Simulation summary

- akimotoite (MgSiO3) [R-3], point defect W_Si, 1-in-8 replacement: PBEsol total magnetic moment per cell 2 μ_B